First-principles data

[r2SCAN] cubic ZnIrCoTi [F-43m, no. 216]: nearest-neighbour bond length d(Co–Zn) = 2.58 Å, nearest-neighbour bond length d(Ir–Zn) = 2.58 Å, nearest-neighbour bond length d(Ti–Co) = 2.58 Å
[r2SCAN] tetragonal AlMgY2 [P4/mmm, no. 123]: nearest-neighbour bond length d(Y–Al) = 3.20 Å, nearest-neighbour bond length d(Y–Mg) = 3.20 Å
[r2SCAN+rVV10] monoclinic AuAg2AsTe4 [P2/m, no. 10]: nearest-neighbour bond length d(Ag–Te) = 2.70 Å, nearest-neighbour bond length d(Au–Te) = 2.73 Å, nearest-neighbour bond length d(As–Te) = 2.91 Å
[r2SCAN] tetragonal AgCu2Ca5 [I4/mcm, no. 140]: dNN(Cu–Cu) = 2.43 Å, nearest-neighbour bond length d(Ca–Cu) = 3.06 Å, nearest-neighbour bond length d(Ca–Ag) = 3.29 Å
[r2SCAN] monoclinic Pt4TaHf [C2/m, no. 12]: nearest-neighbour bond length d(Ta–Pt) = 2.73 Å, dNN(Pt–Pt) = 2.74 Å, nearest-neighbour bond length d(Hf–Pt) = 2.81 Å
[r2SCAN] cubic In5S8 [F-43m, no. 216]: nearest-neighbour bond length d(In–S) = 2.50 Å
[r2SCAN+rVV10] C26H34N2O4S4 [P-1]: nearest-neighbour bond length d(C–H) = 1.08 Å, nearest-neighbour bond length d(C–O) = 1.22 Å, dNN(N–N) = 1.28 Å, nearest-neighbour bond length d(C–N) = 1.38 Å, dNN(C–C) = 1.39 Å, nearest-neighbour bond length d(C–S) = 1.73 Å
[r2SCAN] hexagonal Sn3HfLa [P63/mmc, no. 194]: nearest-neighbour bond length d(Hf–Sn) = 2.87 Å, nearest-neighbour bond length d(La–Sn) = 3.54 Å
[r2SCAN+rVV10] tetragonal Bi2CdYbCs2 [P-4m2, no. 115]: nearest-neighbour bond length d(Cd–Bi) = 3.11 Å, nearest-neighbour bond length d(Yb–Bi) = 3.11 Å, nearest-neighbour bond length d(Cs–Bi) = 3.92 Å
[r2SCAN] MnFeSn4 [I4/mcm]: nearest-neighbour bond length d(Fe–Sn) = 2.81 Å, nearest-neighbour bond length d(Mn–Fe) = 2.81 Å
[r2SCAN] MoSi [Cmcm]: nearest-neighbour bond length d(Mo–Si) = 2.45 Å
[r2SCAN] triclinic AlGa6Ag [P-1, no. 2]: dNN(Ga–Ga) = 2.57 Å, nearest-neighbour bond length d(Ga–Al) = 2.59 Å, nearest-neighbour bond length d(Ag–Ga) = 2.67 Å